DFT results

Within detailed balance with unit sticking on r2SCAN+rVV10//rev-vdW-DF2, atomic Cl surface species on the Al-terminated (110) face of Al3Ti (remark: the same calculation in rev-vdW-DF2 missed its lab check on binding energies) is found to have a log10 of the rate constant for desorption in s⁻¹ at 200 °C of -25.3, a log10 of the rate constant for desorption in s⁻¹ at 300 °C of -18.5 and a log10 of the rate constant for desorption in s⁻¹ at 400 °C of -13.7.
An O atom (bonded to 2 In and 1 Ga at 1.81 to 2.14 Å) in amorphous multicomponent oxide with In, Ga and Zn cations in a mole ratio of 2:2:1 (sample 8, generated by quenching, no defect introduced) was studied in HSE06 on r2SCAN geometries (remark: such values missed their lab check; a learned potential made the glass; the sign means little, as η is near 1), where its ¹⁷O QCC (C_Q) equals 4.47 MHz.
Within LAK with a full core hole on r2SCAN geometries, an O atom (neighbours In at 2.10 Å (which has 5 O), In at 2.12 Å (5 O), In at 2.12 Å (5 O), In at 2.52 Å (6 O); 2.74 Å from the defect) at an O vacancy (charge +2; the missing O was bonded to 3 In and 1 Zn; nearest metals In at 2.3 Å, In at 2.4 Å, In at 2.4 Å, Zn at 2.7 Å and Ga at 3.6 Å) in amorphous multicomponent oxide with In, Ga and Zn cations in a mole ratio of 4:1:1 (remark: such values missed their lab check; a learned potential made the glass; includes a lasting rearrangement of the glass) is found to have an O K-edge absorption onset shift relative to the same atom without the defect of -0.22 eV and a shift of the intensity-weighted mean energy of the O K-edge absorption vs. the same atom with the defect absent of 0.01 eV.
Within PBE0-D3(BJ), the gas-phase reaction Ge(dmamp)2 → Ge(dmamp) + dmamp (dmamp: 1-dimethylamino-2-methyl-2-propoxo) is found to have an initial-state Ge-O bond length for the ligand that is lost of 1.872 Å, an initial-state Ge-N bond length for the ligand that is lost of 2.536 Å, a total Mayer-Wiberg bond order to the leaving ligand of 0.93, a relaxed bond stiffness (inverse compliance) of the bond being cleaved of 214 N/m, a QTAIM charge of the leaving ligand in the reactant of -0.64 e and an unrelaxed electronic dissociation energy of 419 kJ/mol.
The band of the antisymmetric N-H stretch of weakly hydrogen-bonded NH2 bonded to Si (2 modes per cell) at the reacting site after the step N-H* + Si(nPr)Cl3 → N-Si(nPr)Cl2* + HCl on β-Si3N4(0001) covered with NH2 (6.0 nm⁻²) and NH (6.0 nm⁻²) (cell area 1.5 nm²) was studied in r2SCAN+rVV10 (remark: such values missed their lab check in r2SCAN+rVV10; the product may have lower forms), where its lower end of the band's harmonic frequency range equals 3601 cm-1 and its harmonic frequency ω of the band's highest-frequency mode equals 3606 cm-1.
Within r2SCAN+SOC, RuSb in Pnma (r2SCAN structure, axes b < a < c) is found to have a G/A (ballistic) across (111) of 0.646 ×10¹⁵ S/m².
Within r2SCAN+rVV10, a shorted capacitor of tetragonal (P4mm) PbTiO3 (001) between Rh-ended RhAl(001) electrodes (16 cation planes thick, ending in TiO2 below and PbO above, CsCl-type RhAl strained to fit the film, abrupt single-domain model, at the bottom electrode) (remark: this method missed its lab check; the electrode is strained by up to 7.8%; carriers spilled into the film in r2SCAN+rVV10, so barriers and fields reflect a pinned band edge, not the interface; includes any change in the interface's bonding) is found to have an n-type SBH difference between polarization states (away from minus toward the electrode) of 1.33 eV, a change in electron Schottky barrier height on polarization reversal, scaled to a thick film (P away from minus toward the electrode) of 1.54 eV and a screening length λ_eff of 0.074 Å.
Slip by 1/6[11-2] on the (111) plane in cubic ZnS in F-43m (glide set, p = 2×10²⁰ cm⁻³) was studied in PBEsol on r2SCAN geometries (remark: not checked against measurements), where its γ_usf with in-plane atomic positions held fixed and relaxation along the plane normal equals 778 mJ/m² and its generalized stacking fault energy (GSFE) at the end of the slip path, relaxed only normal to the fault plane equals 12.9 mJ/m².